Simulation summary

Crystal; Symmetry; Case; Method; Remark; Result
ordered Cd₀.₂Zn₀.₈Se; I4̄m2, No. 119; (100) biaxial strain, ε = -1%; PBEsol; -; V/N 23.2 Å³/atom
Ta₂VCN₂; P3m1, No. 156; -; SevenNet-l3i5 (machine-learned potential); -; "polycrystalline shear modulus in the Voigt-Reuss-Hill approximation 137.3 GPa; modulus of elasticity (Hill average) 358.8 GPa; second-order elastic constant C11 474.9 GPa; second-order elastic constant C12 233.0 GPa; second-order elastic constant C13 157.4 GPa; second-order elastic constant C33 761.3 GPa"
SrPbSn₂Se₆; P4/mmm, No. 123; cell parameters taken from BaPbSn₂Se₆; PBEsol; -; "average nearest-neighbor distance 2.824 Å; average distance from the Sr site to its 20 nearest neighbors 4.186 Å"
ordered Ga₀.₂₅Al₀.₇₅N; Pm, No. 6; +1.2% shear deformation between [100] and [010]; r2SCAN; -; "harmonic average of the effective mass of holes over crystal directions 0.914 m0; energy relative to the unstrained structure 0.557 meV/atom; shear stress component 1.369 GPa"
Co₂NiSi₆; P3̄m1, No. 164; +2.4% strain along [0001], no Poisson relaxation; PBE; -; "density of states within about 0.2 eV of the Fermi energy 0.249 states/eV per atom; energy relative to the unstrained structure 6.993 meV/atom; axial stress under uniaxial loading (tensile positive) 7.324 GPa"
SbBP₂; R3m, No. 160; -; PET-OMat-S (machine-learned potential); -; "second-order elastic constant C11 148.1 GPa; second-order elastic constant C12 23.64 GPa; second-order elastic constant C13 -5.19 GPa; second-order elastic constant C33 37.22 GPa; second-order elastic constant C44 -6.62 GPa"
NbMoS₂Se₂; P6̄m2, No. 187; -; r2SCAN+rVV10; doubtful: it includes the strain energy of another functional's geometry; formation energy -0.99 eV/atom
Ti₂ZrTa₂Si₅; R3m, No. 160; -; PET-OMAD-S (machine-learned potential); -; K0 131 GPa
marcasite iron(II) disulfide; Pnnm, No. 58; (001) biaxial strain, ε = +2%; PBE; doubtful; harmonic average of the effective mass of holes over crystal directions 0.886 m0
Zn₃InAlO₆; R3m, No. 160; under 5 GPa; PET-OMat-S (machine-learned potential); -; V/N 12.0 Å³/atom
Cd₄P₆ICl; C2, No. 5; -; r2SCAN; -; V/N 23.5 Å³/atom
NaAuBr₂; R3̄m, No. 166; -; r2SCAN; -; V/N 25.2 Å³/atom
GeMoCSn; R3m, No. 160; -; MACE-MPA-0 (machine-learned potential); doubtful: it includes the strain energy of another functional's geometry; formation energy 0.44 eV/atom
Sr₂TiNbS₆; P4/mmm, No. 123; -; SevenNet-0 (machine-learned potential); -; K0 61 GPa
TiTaNb₂; Pmmm, No. 47; -; PET-OMAD-S (machine-learned potential); -; "polycrystalline shear modulus in the Voigt-Reuss-Hill approximation 19.92 GPa; modulus of elasticity (Hill average) 57.08 GPa; Poisson's ratio (Voigt–Reuss–Hill average) 0.432; longitudinal sound velocity vl (polycrystalline) 4.092 km s⁻¹; polycrystalline shear wave velocity 1.412 km s⁻¹; elastic Debye temperature θD 185.1 K"
ordered In₀.₅Al₀.₅N; Pmn2₁, No. 31; (001)-plane biaxial strain: +3%, cell clamped out of plane; PBE; -; electron effective mass 0.14 m0
Tl2BiSbS4; C2/m; -; HSE06; -; computed bandgap 0.41 eV
MoSiC₂; P6₃mc, No. 186; (0001) biaxial strain, ε = +2%; SevenNet-l3i5 (machine-learned potential); -; V/N 11.8 Å³/atom
InNbP₂Cl₂; P2/m, No. 10; cell parameters taken from InNbP₂Br₂; PBE+D3(BJ); -; "average nearest-neighbor distance 2.511 Å; average distance from the Cl site to its 2 nearest neighbors 2.536 Å"
AsNbSe2Te2; P-6m2; -; PET-OMAD-S (machine-learned potential); doubtful: it includes the strain energy of another functional's geometry; formation energy -0.35 eV/atom
PtNi₃Ge₂Si₂; Pm, No. 6; -; PET-OMat-S (machine-learned potential); -; K0 149 GPa
GeCSi6; Pm; -1.5% biaxial strain in the (001) plane; r2SCAN; -; density of states within about 0.2 eV of the Fermi energy 0.085 states/eV per atom
ZnSiO₃ (zinc metasilicate); Pnma, No. 62; -; MACE-MPA-0 (machine-learned potential); without LO-TO splitting; highest Γ-point phonon frequency 803 1/cm
AgAs₂; I4/mcm, No. 140; -; LDA; -; density of states within about 0.2 eV of the Fermi energy 0.382 states/eV per atom